First-principles data

crystal  symmetry  system  method  remark  substitution energy [eV]
fergusonite YNbO4  C2/c  Br substituting for O (4-fold site), 1 in 16  LDA  doubtful: it includes the strain energy of another functional's geometry  5.49
stannite-type Cu₂HgSnSe₄  -  rhenium replacing tin, on 1 of 4 sublattice sites  PET-OMat-S (machine-learned potential)  -  2.25
Zr₂N₂Te  P6₃/mmc, #194  bismuth replacing tellurium, on 1 of 6 sublattice sites  PBEsol  -  1.42
beta-Ti3Au  Pm-3n  Cu substituting for Ti, 1 in 24  vdW-DF  doubtful: it includes the strain energy of another functional's geometry  0.87
VPd₂Ag  P4/mmm, #123  copper replacing palladium, on 1 of 16 sublattice sites  HSE06  -  0.66
Rh₇Ga  Fm3̄m, #225  tin replacing gallium, on 1 of 4 sublattice sites  r²SCAN  -  0.36
Cs3GaP2  P21/c  Cd substituting for Ga (site 1 of 2), 1 in 8  AM05  doubtful: it includes the strain energy of another functional's geometry  1.30
open-framework Si (Si24)  -  substitutional rhenium (site 2 of 3), on 1 of 36 sublattice sites  r²SCAN  -  3.11
CdHgTe₂  I4̄2d, #122  gallium replacing cadmium, on 1 of 8 sublattice sites  PBEsol  doubtful  0.52
Ag₂MnGeS₄  I4̄, #82  phosphorus replacing sulfur, on 1 of 16 sublattice sites  r²SCAN  -  1.63
D022 VPt3  I4/mmm  Au substituting for Pt (site 1 of 2), 1 in 24  BEEF-vdW  doubtful: it includes the strain energy of another functional's geometry  0.58
Sr₂Au₂Ge₃  P2₁/m, #11  zinc replacing germanium (9-fold site), on 1 of 12 sublattice sites  SevenNet-l3i5 (machine-learned potential)  -  -0.01
L12 Ni₃Ge  Pm3̄m, #221  beryllium replacing nickel, on 1 of 24 sublattice sites  r²SCAN  -  -0.16
MoN  P6₃/mmc, #194  hafnium replacing molybdenum (site 1 of 2), on 1 of 36 sublattice sites  r²SCAN  doubtful  -2.34
Sr₅Bi₂O₂  P4/mmm, #123  chlorine replacing oxygen, on 1 of 8 sublattice sites  optB88-vdW  doubtful: it includes the strain energy of another functional's geometry  2.19
Y2IrNi3  R-3m  Au substituting for Ir, 1 in 4  MS-PBEl  doubtful: it includes the strain energy of another functional's geometry  0.02